Calculated properties

RbAg2CuBr4 in Pmn21 by r²SCAN+rVV10 => n(Rb 4p) per atom summed over filled states 6.0, centroid of the occupied Rb 4p PDOS (E_VBM = 0) -10.93 eV, n(Ag 4d) per atom summed over filled states 9.9, centroid of the occupied Ag 4d PDOS (E_VBM = 0) -3.37 eV, n(Cu 3d) per atom summed over filled states 9.9, centroid of the occupied Cu 3d PDOS (E_VBM = 0) -0.69 eV
Fe2CrB4 in Immm by r²SCAN => stiffness matrix element C11 378 GPa, stiffness matrix element C12 145 GPa, stiffness matrix element C13 110 GPa, stiffness matrix element C22 526 GPa, stiffness matrix element C23 138 GPa, stiffness matrix element C33 566 GPa
Li2MoOF5 in Cm by r²SCAN+U => absolute difference between majority- and minority-spin VBM energies 2.27 eV, opposite-spin conduction band edge above the CBM 0.62 eV
TiZrN in C2/m by r²SCAN => imaginary dielectric function ε2 (interband only) at 0.5 eV 42, imaginary dielectric function ε2 (interband only) at 0.75 eV 31, imaginary dielectric function ε2 (interband only) at 1 eV 27, imaginary dielectric function ε2 (interband only) at 1.25 eV 22, imaginary dielectric function ε2 (interband only) at 1.5 eV 20, imaginary dielectric function ε2 (interband only) at 2 eV 17
ZnHf6As2 in P-62m by r²SCAN => As quadrupolar coupling constant CQ (absolute value) 5.77 MHz, highest zero-field quadrupole resonance frequency of the As nuclei 2.89 MHz
Al2MnI2Br6 in C2/m by r²SCAN+U+rVV10 => hole effective mass along b 3.4 m_e, effective mass of holes at 15° to the a-axis 7.9 m_e, mh* (15° from c*) 28 m_e
Ga2Hf in Imma by r²SCAN => Bader partial charge averaged over Hf sites 1.33 e, Bader partial charge averaged over Ga sites -0.66 e
Ti3FeBi5O15 in Cm by r²SCAN+U => ΔHf -2.13 eV/atom